DFT results

Formula	Space group	Functional	Mean Bader basin volume (Pt) [Å³]	Mean Bader basin volume (Ga) [Å³]	Mean Bader basin volume (Al) [Å³]
Pt4Ga3Al	R3	r2SCAN	20.0	10.9	5.2